Computed values

Zr-Ru-Ga compound Zr3Ru4Ga [R-3m], point defect Sn_Ga, 1 in 4
functional: MACE-MPA-0 (machine-learned potential)
substitution energy: 0.2 eV

Li9Mg2CoO3 (lithium magnesium cobalt oxide) [P-3m1]
functional: r2SCAN
net magnetic moment: 0.0 μB/atom

Al25Te2P27 [Cm], close pair
functional: BLYP
calculated widest gap near the Fermi level: 0.433 eV
calculated gap between filled and empty levels: 0.433 eV

Fe-Pd-Pt compound Fe2Pd8Pt [C2/m]
functional: r2SCAN
mean distance from Fe to its 12 nearest neighbours: 2.712 Å